Simulation summary

VCoNiSi$_{3}$ in R3m, #160, uniaxial [0001] strain of +2.4% | DFT (PBEsol) | density of states N(E) averaged over approximately E$_{F}$ ± 0.4 eV 0.522 states/eV per atom | strain energy per atom 6.199 meV/atom | applied uniaxial stress (σ > 0 for tension) 6.215 GPa
Nb2CN in C2/m, +1.5% uniaxial strain along [100] | DFT (PBE) | density of states N(E) averaged over approximately E$_{F}$ ± 0.4 eV 0.371 states/eV per atom | strain energy per atom 3.526 meV/atom | applied uniaxial stress (σ > 0 for tension) 6.744 GPa
Ti$_{3}$Nb$_{2}$VN$_{6}$ in Amm2, #38, +3% isotropic strain within the (001) plane | DFT (PBEsol) | density of states N(E) averaged over approximately E$_{F}$ ± 0.4 eV 0.480 states/eV per atom
Si5C7 in Cm, -0.5% biaxial strain in the (010) plane | r2SCAN+D3(BJ) | density of states N(E) averaged over approximately E$_{F}$ ± 0.4 eV 0.084 states/eV per atom
Pb6Si5C in P3m1, on the lattice of Sn6Si5C | DFT (PBEsol) | density of states N(E) averaged over approximately E$_{F}$ ± 0.4 eV 0.415 states/eV per atom
Sn$_{4}$GeSi$_{7}$ in Cm, #8, uniaxial strain ∥ [010]: +2%, transverse dimensions constant | DFT (LDA) | density of states N(E) averaged over approximately E$_{F}$ ± 0.4 eV 0.099 states/eV per atom | strain energy per atom 3.455 meV/atom | applied uniaxial stress (σ > 0 for tension) 2.387 GPa
HgV2S4 in Fd-3m | DFT (PBEsol) | density of states N(E) averaged over approximately E$_{F}$ ± 0.4 eV 0.797 states/eV per atom | spin polarisation in the vicinity of the Fermi level 92.19 % | maximum spin magnetic moment on a single atom 1.814 μ_B
VO2 in I4/m | LAK | density of states N(E) averaged over approximately E$_{F}$ ± 0.4 eV 0.355 states/eV per atom | spin polarisation in the vicinity of the Fermi level 99.99 % | maximum spin magnetic moment on a single atom 1.107 μ_B
Au$_{2}$CuSn$_{3}$ in P$\bar{3}$m1, #164, uniaxial [0001] strain of -0.75% | DFT (PBE) | density of states N(E) averaged over approximately E$_{F}$ ± 0.4 eV 0.341 states/eV per atom
W$_{3}$VSe$_{4}$Te$_{4}$ in P3m1, #156 | rSCAN | density of states N(E) averaged over approximately E$_{F}$ ± 0.4 eV 0.129 states/eV per atom | spin polarisation in the vicinity of the Fermi level -3.70 % | maximum spin magnetic moment on a single atom 1.046 μ_B
W$_{2}$NbMoGe$_{2}$Si$_{6}$ in Pm, #6, +2% isotropic strain within the (001) plane | r2SCAN+rVV10 | density of states N(E) averaged over approximately E$_{F}$ ± 0.4 eV 0.223 states/eV per atom
PdPt$_{3}$Ni$_{4}$Si$_{8}$ in Pm, #6 | RPBE | density of states N(E) averaged over approximately E$_{F}$ ± 0.4 eV 0.283 states/eV per atom
InWO3 in Pm-3m, started as R3c | LDA (VWN) (remark: doubtful) | density of states N(E) averaged over approximately E$_{F}$ ± 0.4 eV 0.240 states/eV per atom
Li$_{2}$CoNiO$_{4}$ in C2/m, #12 | DFT (PBEsol) | density of states N(E) averaged over approximately E$_{F}$ ± 0.4 eV 0.330 states/eV per atom | spin polarisation in the vicinity of the Fermi level 71.52 % | energy per atom with Imma (form 1) set to zero 1.950 meV/atom
CdMgTe$_{2}$ in Pmmm, #47, in the CdMnTe$_{2}$ lattice | DFT (PBE) (remark: doubtful) | density of states N(E) averaged over approximately E$_{F}$ ± 0.4 eV 0.204 states/eV per atom
HfTa$_{3}$O$_{8}$ in P4/mmm, #123 | DFT (PBE) (remark: doubtful) | density of states N(E) averaged over approximately E$_{F}$ ± 0.4 eV 0.749 states/eV per atom
MoMn$_{3}$O$_{8}$ in P2/m, #10, -2% isotropic strain within the (001) plane | DFT (PBE) (remark: doubtful) | density of states N(E) averaged over approximately E$_{F}$ ± 0.4 eV 0.349 states/eV per atom | spin polarisation in the vicinity of the Fermi level -13.36 %
NbW$_{3}$S$_{3}$Se$_{5}$ in Pm, #6, +2.4% isotropic strain within the (001) plane | r2SCAN+rVV10 | density of states N(E) averaged over approximately E$_{F}$ ± 0.4 eV 0.222 states/eV per atom
WTa$_{3}$Se$_{2}$Te$_{6}$ in P3m1, #156 | LAK (remark: doubtful) | density of states N(E) averaged over approximately E$_{F}$ ± 0.4 eV 0.559 states/eV per atom
CoCu$_{5}$Sn$_{6}$ in P$\bar{3}$m1, #164, uniaxial [1$\bar{1}$00] strain of +2% | DFT (PBE) | density of states N(E) averaged over approximately E$_{F}$ ± 0.4 eV 0.466 states/eV per atom | strain energy per atom 1.654 meV/atom | applied uniaxial stress (σ > 0 for tension) 1.412 GPa
SiZr$_{5}$N$_{6}$ in C2/m, #12 | DFT (LDA) | density of states N(E) averaged over approximately E$_{F}$ ± 0.4 eV 0.278 states/eV per atom
Y3Al2 in P42/mnm, +2.4% uniaxial strain along [001] | WC | density of states N(E) averaged over approximately E$_{F}$ ± 0.4 eV 1.200 states/eV per atom
NaY2Zn8In in Pmm2 | vdW-DF-C09 | density of states N(E) averaged over approximately E$_{F}$ ± 0.4 eV 0.471 states/eV per atom
SnZnS$_{2}$ in P4/mmm, #123 | RPBE | density of states N(E) averaged over approximately E$_{F}$ ± 0.4 eV 0.305 states/eV per atom